First-principles data

1. Ga2Hf3B4 (space group P-6m2): DFT-r2SCAN ΔHf -0.77 eV atom⁻¹
2. Ti2Hf4CsSi10Te2 (space group P-4m2): r²SCAN+rVV10 crystal density 7.01 g cm⁻³, energy relative to competing phases 37 meV/atom, cohesive energy 5.45 eV atom⁻¹, total DOS at the Fermi energy 0.26 per eV per atom